Simulation summary

We ran r2SCAN+rVV10 on the (11-3) surface of Sr2ScNbO6 (P21/c) and found that its surface energy is 1.55 J/m2.
When the (110) Ba5Y8Mn4O21 surface (I4/m, #87) is calculated with r2SCAN+U, the surface energy is 1.06 J/m2.
When the (010) surface of Cu2SiS3 (Cmc21) is calculated with r2SCAN+rVV10, the surface energy is 0.56 J/m2.
We ran DFT (r2SCAN) on the (100) GdTb(PO4)2 surface (I-4m2, #119) and found that its surface energy is 0.75 J/m2.
We ran r2SCAN+rVV10 on the (11-20) surface of Zn4SeS3 (R3m) and found that its surface energy is 0.63 J/m2.
We ran DFT (r2SCAN) on the (12-38) Li3ScIn4 surface (R-3m, #166) and found that its surface energy is 0.82 J/m2.
We ran DFT (r2SCAN) on the (114) GaSn2Bi surface (I-42d, #122) and found that its surface energy is 0.53 J/m2.
We ran r2SCAN+rVV10 on the (101) AgCuIn2Se4 surface (I-4, #82) and found that its surface energy is 0.50 J/m2.